Compound; Functional; Shortest bond from adsorbate Al to surface Ni [Å]; Shortest bond from adsorbate Al to surface Al [Å]; Shortest bond from adsorbate H to surface Ni [Å]; Shortest bond from adsorbate I to surface Al [Å]; Al-H bond length within the adsorbate [Å]; Al-I bond length within the adsorbate [Å]
AlHI2* on Al/Ni-terminated NiAl(110); rev-vdW-DF2; 2.41; 2.84; 1.56; 3.25; 1.86; 2.57